{"formula": "hexagonal ScHfAu2Ga2", "sg": "P-6m2, hexagonal", "xc": "DFT (r2SCAN)", "electrons per atom (filled shells, Sc 3d)": 1.9, "band centre from the Fermi level (filled shells, Sc 3d) [eV]": -1.99, "electrons per atom (filled shells, Hf 5d)": 3.0, "band centre from the Fermi level (filled shells, Hf 5d) [eV]": -2.56, "electrons per atom (filled shells, Au 5d)": 9.5, "band centre from the Fermi level (filled shells, Au 5d) [eV]": -5.44}
{"formula": "Cu3Au3Al2", "sg": "Immm", "xc": "DFT (r2SCAN)", "electrons per atom (filled shells, Cu 3d)": 9.8, "band centre from the Fermi level (filled shells, Cu 3d) [eV]": -2.91, "electrons per atom (filled shells, Au 5d)": 9.6, "band centre from the Fermi level (filled shells, Au 5d) [eV]": -5.52, "electrons per atom (filled shells, Al 3p)": 2.5, "band centre from the Fermi level (filled shells, Al 3p) [eV]": -4.63}
{"formula": "Ni2CrO2(BO3)", "sg": "Pbam", "xc": "r²SCAN+U", "electrons per atom (filled shells, O 2p)": 5.1, "band centre from the valence band top (filled shells, O 2p) [eV]": -4.17}
{"formula": "tetragonal Ca2TiIr3Ge4", "sg": "P-4m2, tetragonal", "xc": "DFT (r2SCAN)", "electrons per atom (filled shells, Ge 4p)": 3.0, "band centre from the Fermi level (filled shells, Ge 4p) [eV]": -3.58}
{"formula": "tetragonal TiCrMn2", "sg": "P4/mmm, tetragonal", "xc": "DFT (r2SCAN)", "electrons per atom (filled shells, Ti 3d)": 3.0, "band centre from the Fermi level (filled shells, Ti 3d) [eV]": -1.71, "electrons per atom (filled shells, Cr 3d)": 5.0, "band centre from the Fermi level (filled shells, Cr 3d) [eV]": -2.71, "electrons per atom (filled shells, Mn 3d)": 5.7, "band centre from the Fermi level (filled shells, Mn 3d) [eV]": -2.77}
{"formula": "monoclinic Y2PdSn", "sg": "P21/m, monoclinic", "xc": "DFT (r2SCAN)", "electrons per atom (filled shells, Sn 5p)": 3.3, "band centre from the Fermi level (filled shells, Sn 5p) [eV]": -2.17}
{"formula": "monoclinic Mn5V4O12", "sg": "C2/c, monoclinic", "xc": "r²SCAN+U", "electrons per atom (filled shells, Mn 3d)": 5.1, "band centre from the valence band top (filled shells, Mn 3d) [eV]": -3.57, "electrons per atom (filled shells, V 3d)": 3.1, "band centre from the valence band top (filled shells, V 3d) [eV]": -2.42, "electrons per atom (filled shells, O 2p)": 5.1, "band centre from the valence band top (filled shells, O 2p) [eV]": -4.59}
{"formula": "tetragonal Sc5In2Si", "sg": "I4/mcm, tetragonal", "xc": "DFT (r2SCAN)", "electrons per atom (filled shells, Sc 3d)": 1.8, "band centre from the Fermi level (filled shells, Sc 3d) [eV]": -1.35, "electrons per atom (filled shells, In 5s)": 1.3, "band centre from the Fermi level (filled shells, In 5s) [eV]": -5.87, "electrons per atom (filled shells, In 5p)": 2.8, "band centre from the Fermi level (filled shells, In 5p) [eV]": -1.83}
{"formula": "tetragonal VPd9Sn2", "sg": "P4/mmm, tetragonal", "xc": "DFT (r2SCAN)", "electrons per atom (filled shells, V 3d)": 3.6, "band centre from the Fermi level (filled shells, V 3d) [eV]": -1.99, "electrons per atom (filled shells, Pd 4d)": 9.3, "band centre from the Fermi level (filled shells, Pd 4d) [eV]": -3.00, "electrons per atom (filled shells, Sn 5s)": 1.4, "band centre from the Fermi level (filled shells, Sn 5s) [eV]": -7.78}
{"formula": "monoclinic W2Pd3Pt4", "sg": "C2/m, monoclinic", "xc": "DFT (r2SCAN)", "electrons per atom (filled shells, W 5d)": 4.8, "band centre from the Fermi level (filled shells, W 5d) [eV]": -3.50, "electrons per atom (filled shells, Pd 4d)": 9.2, "band centre from the Fermi level (filled shells, Pd 4d) [eV]": -3.55, "electrons per atom (filled shells, Pt 5d)": 8.9, "band centre from the Fermi level (filled shells, Pt 5d) [eV]": -3.99}
{"formula": "monoclinic Sc8PdZn2", "sg": "C2/m, monoclinic", "xc": "DFT (r2SCAN)", "electrons per atom (filled shells, Sc 3d)": 1.9, "band centre from the Fermi level (filled shells, Sc 3d) [eV]": -1.34, "electrons per atom (filled shells, Pd 4d)": 9.2, "band centre from the Fermi level (filled shells, Pd 4d) [eV]": -3.94, "electrons per atom (filled shells, Zn 3d)": 9.9, "band centre from the Fermi level (filled shells, Zn 3d) [eV]": -7.39}
{"formula": "SnP2O7", "sg": "P-1", "xc": "DFT (r2SCAN)", "electrons per atom (filled shells, Sn 5s)": 0.6, "band centre from the valence band top (filled shells, Sn 5s) [eV]": -8.11, "electrons per atom (filled shells, Sn 5p)": 0.9, "band centre from the valence band top (filled shells, Sn 5p) [eV]": -5.47, "electrons per atom (filled shells, P 3p)": 1.1, "band centre from the valence band top (filled shells, P 3p) [eV]": -5.17}
{"formula": "BaAgAl", "sg": "P21/c", "xc": "DFT (r2SCAN)", "electrons per atom (filled shells, Ba 5p)": 6.0, "band centre from the Fermi level (filled shells, Ba 5p) [eV]": -14.04, "electrons per atom (filled shells, Ag 4d)": 9.8, "band centre from the Fermi level (filled shells, Ag 4d) [eV]": -5.28, "electrons per atom (filled shells, Al 3p)": 2.8, "band centre from the Fermi level (filled shells, Al 3p) [eV]": -1.60}
{"formula": "monoclinic C18H18O5", "sg": "C2, monoclinic", "xc": "r²SCAN+rVV10", "electrons per atom (filled shells, C 2p)": 2.7, "band centre from the valence band top (filled shells, C 2p) [eV]": -5.11, "electrons per atom (filled shells, H 1s)": 0.7, "band centre from the valence band top (filled shells, H 1s) [eV]": -5.69, "electrons per atom (filled shells, O 2p)": 4.5, "band centre from the valence band top (filled shells, O 2p) [eV]": -3.92}
{"formula": "monoclinic Rb2NpPu2Se6", "sg": "C2/m, monoclinic", "xc": "r²SCAN+rVV10", "electrons per atom (filled shells, Pu 5f)": 5.2, "band centre from the valence band top (filled shells, Pu 5f) [eV]": -0.59, "electrons per atom (filled shells, Se 4p)": 4.6, "band centre from the valence band top (filled shells, Se 4p) [eV]": -2.23}
{"formula": "monoclinic La6As2N", "sg": "P21/c, monoclinic", "xc": "r²SCAN+rVV10", "electrons per atom (filled shells, La 5d)": 2.1, "band centre from the Fermi level (filled shells, La 5d) [eV]": -1.65, "electrons per atom (filled shells, La 4f)": 0.1, "band centre from the Fermi level (filled shells, La 4f) [eV]": -1.69, "electrons per atom (filled shells, As 4s)": 1.5, "band centre from the Fermi level (filled shells, As 4s) [eV]": -10.62}
{"formula": "rhombohedral Co2CrTe6", "sg": "R3, rhombohedral", "xc": "DFT (r2SCAN)", "electrons per atom (filled shells, Te 5p)": 4.2, "band centre from the Fermi level (filled shells, Te 5p) [eV]": -3.20}
{"formula": "tetragonal Sr2BiNbO6", "sg": "P4mm, tetragonal", "xc": "DFT (r2SCAN)", "electrons per atom (filled shells, O 2p)": 5.1, "band centre from the valence band top (filled shells, O 2p) [eV]": -3.62}
{"formula": "triclinic C26H34N2O4", "sg": "P-1, triclinic", "xc": "r²SCAN+rVV10", "electrons per atom (filled shells, N 2p)": 3.2, "band centre from the valence band top (filled shells, N 2p) [eV]": -4.99}
{"formula": "cubic Rb2NaCeAt6", "sg": "Fm-3m, cubic", "xc": "r²SCAN+rVV10", "electrons per atom (filled shells, At 6p)": 5.5, "band centre from the valence band top (filled shells, At 6p) [eV]": -2.18}
{"formula": "orthorhombic Sr2Cu2GaAlO7", "sg": "Ima2, orthorhombic", "xc": "r²SCAN+U", "electrons per atom (filled shells, Al 3p)": 0.7, "band centre from the valence band top (filled shells, Al 3p) [eV]": -4.10, "electrons per atom (filled shells, O 2p)": 5.2, "band centre from the valence band top (filled shells, O 2p) [eV]": -2.29}
{"formula": "monoclinic Y2Co2Al", "sg": "C2/c, monoclinic", "xc": "DFT (r2SCAN)", "electrons per atom (filled shells, Y 4d)": 2.1, "band centre from the Fermi level (filled shells, Y 4d) [eV]": -2.03, "electrons per atom (filled shells, Co 3d)": 7.9, "band centre from the Fermi level (filled shells, Co 3d) [eV]": -1.76, "electrons per atom (filled shells, Al 3p)": 2.4, "band centre from the Fermi level (filled shells, Al 3p) [eV]": -2.39}
{"formula": "ilmenite-type TlSbO3", "sg": "R-3", "xc": "r²SCAN+rVV10", "electrons per atom (filled shells, Tl 6s)": 1.7, "band centre from the valence band top (filled shells, Tl 6s) [eV]": -3.19, "electrons per atom (filled shells, Tl 6p)": 0.7, "band centre from the valence band top (filled shells, Tl 6p) [eV]": -3.10, "electrons per atom (filled shells, Sb 5s)": 0.7, "band centre from the valence band top (filled shells, Sb 5s) [eV]": -8.78}
{"formula": "BaPtAsO6", "sg": "P312", "xc": "DFT (r2SCAN)", "electrons per atom (filled shells, As 4p)": 1.1, "band centre from the Fermi level (filled shells, As 4p) [eV]": -5.84, "electrons per atom (filled shells, O 2p)": 4.9, "band centre from the Fermi level (filled shells, O 2p) [eV]": -3.32}